{"compound": "second transition state in the aqueous cleavage of the Si-Si bond of Si(SiH3)3-SiH3 (a cluster model of silicon) by HF", "system": "3 further explicit waters, etchant at 1 mol/L, associative path; at this point: Si-Si breaks and 2 H transfers", "method": "ωB97M-V/SMD//B3LYP-D4", "Wiberg bond order (WBO) of the silicon–silicon bond to the leaving group": 0.05, "intrinsic atomic orbital partial charge on the central silicon atom [e]": 0.53, "net atomic charge of the leaving Si from IAO population analysis [e]": -0.21}
{"compound": "cubic Ge", "space_group": "Fd-3m, cubic", "system": "Sn dopant on the Ge lattice site at the Shockley partial with 90° between its line and Burgers vector, Burgers vector 1/6⟨112⟩, line along ⟨110⟩, glide plane (111), core structure: glide set, with the double-period reconstruction, one defect per 16.1 Å of line", "method": "dielectric-dependent r2SCAN hybrid on r2SCAN geometries", "remark": "the same calculation in r2SCAN missed its lab check in Si; an electronic state is unsure", "Eb to the dislocation (q = 0, Eb > 0 attractive) [eV]": 0.37}
{"compound": "gaseous RuOBr4", "system": "name: tetrabromooxoruthenium", "method": "binary-encounter-Bethe (BEB) theory on Hartree-Fock orbitals with an ωB97M-V threshold", "remark": "not checked against measurements; Hartree-Fock's electronic state may differ from DFT's", "electron collisional ionisation rate coefficient in a Maxwellian plasma with kT_e = 2 eV [m³/s]": 4.8e-16, "electron collisional ionisation rate coefficient in a Maxwellian plasma with kT_e = 3 eV [m³/s]": 4.2e-15, "electron collisional ionisation rate coefficient in a Maxwellian plasma with kT_e = 5 eV [m³/s]": 2.8e-14, "electron collisional ionisation rate coefficient in a Maxwellian plasma with kT_e = 10 eV [m³/s]": 1.4e-13}
{"compound": "amorphous phase of In-Ga-Zn-O with 3:1:2 cation stoichiometry", "system": "O atom (neighbours Ga at 1.81 Å (which has 4 O), Zn at 1.90 Å (5 O), In at 2.23 Å (6 O); 3.4 Å from the defect) at an O vacancy (charge 0; the missing O was bonded to 2 In and 1 Ga; nearest metals In at 1.7 Å, In at 2.3 Å, Ga at 2.4 Å, Ga at 3.1 Å and Zn at 3.5 Å)", "method": "r2SCAN ΔSCF", "remark": "not checked against measurements; a learned potential made the glass; it may ionize in a larger cell", "core-electron binding energy shift ΔCEBE of O 1s from the O mean in the defect-free film [eV]": -0.52}
{"compound": "GaN(0001), with three Cl for every four top Ga atoms", "system": "etch step *GaCl + HCl(g) → *GaCl-Cl + H (on 1 N) (HCl splitting its H-Cl bond), N site with initial N–Ga bond lengths of 1.93, 1.94, 1.95 and 1.98 Å, cell area 1.05 nm²", "method": "r2SCAN+rVV10", "remark": "the polar slab has an unscreened field; the saddle covers only a later part of the step", "ZPE correction to the activation energy from the adsorbed state [eV]": -0.05, "zero-point vibrational energy correction to the TS energy, with separated reactants as the zero of energy [eV]": -0.02}
{"compound": "the reaction SiHOCH(CH3)2* → SiOCH(CH3)2* + H* on Si-terminated C49-TiSi2(021) (axes a < c < b)", "method": "harmonic transition-state theory on rev-vdW-DF2", "remark": "this method missed its lab check on barriers; the surface itself rearranges", "log10 of the forward rate constant in s⁻¹ at 200 °C": 12.6, "log10 of the forward rate constant in s⁻¹ at 300 °C": 12.9, "log10 of the forward rate constant in s⁻¹ at 400 °C": 13.0}
{"compound": "rutile SnO2", "space_group": "P42/mnm", "system": "W on Sn's site, charge +2, atom: Sn with 6 O at 2.03 to 2.18 Å, 3.2 Å from the defect", "method": "DFT-r2SCAN", "ground-state partial charge on tin from Bader analysis [e]": 2.57, "change in Sn Bader charge relative to the perfect crystal [e]": -0.01}
{"compound": "the aqueous cleavage of the Si-C bond of Si(CH2SiH3)2F-CH2SiH3 (a cluster model of SiC or SiCO) by water", "system": "3 further explicit waters, in pure water, associative path", "method": "r2SCAN-D4/SMD//B3LYP-D4", "remark": "this method missed its lab check", "free energy of the pre-reaction complex with respect to the isolated reactants at 25 °C [kJ/mol]": 21.3, "free energy of the Si–O bond-forming transition state TS1 relative to the isolated reactants at 25 °C [kJ/mol]": 114.2, "free-energy difference at 25 °C (first intermediate, an adduct, minus separated reactants) [kJ/mol]": 103.4, "G_rel of intermediate 2 (adduct, 25 °C, reference: reactants at infinite separation) [kJ/mol]": 103.0, "Gibbs energy of the third transition state relative to the separated reactants (Si-C breaks and 2 H transfers, 25 °C) [kJ/mol]": 169.5, "product-complex free energy at 25 °C, referenced to the free reactants [kJ/mol]": -73.0}
{"compound": "clean (0001) facet of Co", "system": "reaction HfCp(OMe)3 → Hf(C5H5)(OMe)2* + OMe* (HfCp(OMe)3 = (cyclopentadienyl)trimethoxohafnium), slab cell with a surface area of 0.84 nm²", "method": "r2SCAN+rVV10", "remark": "crowded by its periodic images", "dTS(Hf–O) of the bond cleaved in the reaction [Å]": 3.01, "lower bound for the imaginary normal-mode frequency of the first-order saddle point [cm-1]": 125}
{"compound": "hexagonal Os", "space_group": "P6₃/mmc, hexagonal", "system": "vacancy-mediated migration of molybdenum, substituting for Os, as a complex with a vacant Os site", "method": "PBEsol on r2SCAN geometries", "remark": "not checked against measurements", "migration barrier within the (001) plane [eV]": 3.25, "upper-bound activation energy for migration in three dimensions [eV]": 3.41, "solute–vacancy binding enthalpy at 0 K (positive when the pair is bound) [eV]": 0.00}
{"compound": "gas-phase dissociative ionization e⁻ + ZnEt(OiPr) → Zn(OiPr)⁺ + C2H5 + 2 e⁻", "method": "ωB97M-V//ωB97X-D3(BJ)", "remark": "not checked against measurements", "0 K thermochemical threshold energy [eV]": 11.03}
{"compound": "normal Si-Si bond near the interface between SiO₂ and Si₀.₇₅Ge₀.₂₅(001) strained to the Si lattice constant", "system": "1.6 Å into the Si0.75Ge0.25 from interface 1, total charge 0, reaction: among the atoms of Si-Si + H2O, a step that breaks Si-Si and O-H and forms Si-O, Si-H and Si-O", "method": "HSE06 + transition-state theory with a kT/h prefactor", "remark": "one path at one site in one model; a more direct path may be much lower; not checked against measurements", "log10(kf/s⁻¹) with zero-point energy correction at 125 °C": -17.0, "log10(kf/s⁻¹) with zero-point energy correction at 400 °C": -4.6, "zero-point-corrected log10 of the reverse reaction rate in s⁻¹ at 125 °C": -14.5, "zero-point-corrected log10 of the reverse reaction rate in s⁻¹ at 400 °C": -3.1}
{"compound": "the gas-phase reaction Sc(MeCp)3 → Sc(cyclo[C(CH2)CHCHCHCH])(MeCp) + MeCpH", "system": "MeCpH: 1-methylcyclopentadiene", "method": "CCSD(T)//PBE0-D3(BJ)", "remark": "the same calculation in ωB97M-V missed its lab check on main-group barriers; the saddle lies below the separated products; a bond opens before this saddle, over an unknown barrier", "Eyring activation enthalpy at 298 K (single step) [kJ/mol]": 173.3}
{"compound": "a-Si₃N₄ with an areal density of 4.3 per nm² for NH₂ and 4.3 per nm² for NH", "system": "Mo(CO)6 adsorbed on a full inhibitor layer of butylamine (bound by BuNH2 → C4H11N*; 1.7 per nm²), surface cell area 1.16 nm², p = 10 Pa", "method": "transition-state theory on r2SCAN+rVV10", "remark": "not checked against measurements; one patch of a glass that a learned potential made; the slab has a lower form; with estimated vibrations", "lg θeq for molecular adsorption at 250 °C, with no reactions considered": -7.7}
{"compound": "amorphous phase of In-Ga-Zn-O with 1:2:1 cation stoichiometry", "system": "O atom (bonded to 1 Ga and 2 Zn; 3.88 Å from the defect) at interstitial H (charge -1; as H on metal; nearest metals Zn at 1.5 Å, Ga at 2.1 Å, In at 3.3 Å, Zn at 3.4 Å and Ga at 3.5 Å)", "method": "DFT-r2SCAN", "remark": "such values missed their lab check; a learned potential made the glass; usually not the lowest form at this charge; includes a lasting rearrangement of the glass", "¹⁷O QCC (C_Q) [MHz]": 4.48, "asymmetry parameter of the nuclear quadrupole interaction": 0.29}
{"compound": "gas-phase dissociation GaMe(OH) → GaMe + OH", "method": "r2SCAN-D4//ωB97X-D3(BJ)", "remark": "not checked against measurements", "bond cleavage energy at 0 K [eV]": 3.05}